With r²SCAN, we obtain for an O atom (bonded to 2 In, 1 Ga and 1 Zn; 3.09 Å from the defect) at an O vacancy holding one H (charge +1; as H on metal; the missing O was bonded to 1 In, 1 Ga and 1 Zn; nearest metals Ga at 2.0 Å, Zn at 2.0 Å, In at 2.5 Å, Zn at 3.2 Å and In at 3.4 Å) in amorphous InGaZnO₄ (a-InGaZnO₄) (remark: not checked against measurements; a learned potential made the glass; without the cell's charged background, about 0.2 eV higher per unit of positive charge; with the core hole its sign may differ) an initial-state O 1s core-level binding energy shift relative to the O average in the defect-free film of 0.31 eV and an O 1s binding energy shift in the initial-state approximation, relative to the same atom without the defect of 0.12 eV.
With detailed balance with unit sticking on r2SCAN+rVV10//rev-vdW-DF2, we obtain for CO₂ on Mo(111) (remark: the same calculation in rev-vdW-DF2 missed its lab check on binding energies) a log10 of the desorption rate constant in s⁻¹ at 200 °C of -7.4, a log10 of the desorption rate constant in s⁻¹ at 300 °C of -3.3 and a log10 of the desorption rate constant in s⁻¹ at 400 °C of -0.4.
With PBE0-D3(BJ)//ωB97X-D3(BJ), we obtain for the reaction IF₅(g) + e⁻ → IF₄⁺(g) + F(g) + 2e⁻ (remark: not checked against measurements) a thermodynamic energy threshold E_thr at 0 K of 13.39 eV.
With RPBE//rev-vdW-DF2, we obtain for AlH(CH₃)₂Cl* → Al(CH₃)₂Cl* + H* on Al/Ni-terminated NiAl(110) (remark: this method puts whole depositions too far uphill) a reaction energy at infinite separation of the adsorbed species of -0.49 eV.
Calculations on gaseous Zr(CH2Ph)Cl3 (name: (benzyl)trichlorozirconium) with binary-encounter-Bethe (BEB) theory on Hartree-Fock orbitals with an ωB97M-V threshold (remark: not checked against measurements; Hartree-Fock's electronic state may differ from DFT's) yield an electron-impact ionisation rate coefficient for Maxwellian electrons at kT = 2 eV of 6.7e-16 m³/s, an electron-impact ionisation rate coefficient for Maxwellian electrons at kT = 3 eV of 5.4e-15 m³/s, an electron-impact ionisation rate coefficient for Maxwellian electrons at kT = 5 eV of 3.5e-14 m³/s and an electron-impact ionisation rate coefficient for Maxwellian electrons at kT = 10 eV of 1.9e-13 m³/s.
With rev-vdW-DF2, we obtain for Ga in place of one Cu atom 4.1 Å below the Cu(111) surface (remark: this method missed its lab check on pure metals) an E_form(Ga_Cu) with respect to GaH₃(g) − 3/2 H₂(g) and solid Cu of -1.85 eV.
With a mean-field microkinetic model on RPBE//rev-vdW-DF2 (worse than guessing on published processes), we obtain for thermal ALD of Ru on Ru(0001) from Ru(C6H6)(chd), then (CH3)3CNH2 (doses: 10 Pa for 2 s then 100 Pa for 10 s, with 5 s purges, chd: 1,3-cyclohexadiene) (remark: this model missed its lab check; the model has no sink for the precursor's carbon, so any that stays limits growth; no growth of Ru, with solid C favoured; that may be false, as this functional puts deposition too far uphill) a net growth per cycle of ruthenium at a deposition temperature of 300 °C of 0.00 atoms/nm² and a net growth per cycle of ruthenium at a deposition temperature of 400 °C of 0.00 atoms/nm².
With HSE06, we obtain for Nb on Al's site in wurtzite AlN in P63mc an emission bandwidth at 300 K for electron capture by a center of charge +2 of 0.70 eV.